Computed values

formula; symmetry; case; method; remark; result
tetragonal Sc4TiAs5; I4/m; -; HSE06; -; density of states within about 0.2 eV of the Fermi level 0.236 states/eV per atom
hexagonal Ca2Pd6Sb3; P-62m; (10-10) surface, 19.7 Å film; v2-sregTM; doubtful; density of states within about 0.2 eV of the Fermi level 0.377 states/eV per atom
trigonal YScSb2; P-3m1; (11-20) surface, 12.6 Å film; r2SCAN+SOC; -; density of states within about 0.2 eV of the Fermi level 0.133 states/eV per atom
tetragonal MgTiIrPt; I-4m2; (100) surface, 6.2 Å film; r2SCAN+SOC; -; density of states within about 0.2 eV of the Fermi level 0.694 states/eV per atom
monoclinic Nb2CoSi2; C2/m; (001) surface, 15.9 Å film; r2SCAN; -; density of states within about 0.2 eV of the Fermi level 0.551 states/eV per atom
monoclinic YPt2In; P21/m; (010) surface, 8.7 Å film; SOGGA; -; density of states within about 0.2 eV of the Fermi level 0.455 states/eV per atom
tetragonal Rh4Cu; I4/m; -; rev-vdW-DF2; -; density of states within about 0.2 eV of the Fermi level 1.161 states/eV per atom
ThPtAl; P-62m; (10-10) surface, 18.7 Å film; r2SCAN; -; density of states within about 0.2 eV of the Fermi level 0.519 states/eV per atom
tetragonal ZnSnBi2; I-42d; -; optB86b-vdW; -; density of states within about 0.2 eV of the Fermi level 0.109 states/eV per atom
Ca2Ir2In; -; (100) film, about 10 Å thick (on the ordered crystal's own axes), with Sr for the outermost Ca; r2SCAN; -; density of states within about 0.2 eV of the Fermi level 0.486 states/eV per atom
Pd4CuSn; C2/m; -; r2SCAN+SOC; -; density of states within about 0.2 eV of the Fermi level 0.393 states/eV per atom
ScHfCuGa; F-43m; (110) surface, 9.2 Å film; vdW-DF; -; "density of states within about 0.2 eV of the Fermi level 0.972 states/eV per atom; spin polarisation near the Fermi level 1.40 %; largest spin moment on one atom 0.032 μB"